Calculated properties

compound & theory & net magnetic moment μ [μB/atom] \\
\hline
beta-TiLi$_2$O$_3$ & r²SCAN & 0.00 \\